Na2CdTe2 in #72
functional: r2SCAN+rVV10
density: 4.48 g/cm³
energy above competing phases: 27 meV/atom
cohesive energy: 2.58 eV/atom

Hf10Ge9TeO40 in #5
functional: r2SCAN
density: 8.44 g/cm³
energy above competing phases: 40 meV/atom
cohesive energy: 6.32 eV/atom

Pd3PtSb4 in #12
functional: OFR2
density: 10.22 g/cm³
states at Fermi level: 0.43 per eV per atom

KMnAs4 in #5
functional: r2SCAN
density: 3.74 g/cm³
energy above competing phases: 178 meV/atom
cohesive energy: 2.82 eV/atom

Ni5GeBi in #139
functional: LDA
density: 11.00 g/cm³
states at Fermi level: 0.70 per eV per atom

LaAgOS in #129
functional: r2SCAN+rVV10
density: 6.62 g/cm³
energy above competing phases: -28 meV/atom
cohesive energy: 5.59 eV/atom
experimental value: density 6.3 g/cm³ (directly measured, not from X-ray cell, measured density)

WFeGe in #216
functional: r2SCAN
density: 11.88 g/cm³
energy above competing phases: 75 meV/atom
cohesive energy: 5.46 eV/atom

Ru2TiGe in #194
functional: HSE06
density: 8.96 g/cm³
energy above competing phases: 592 meV/atom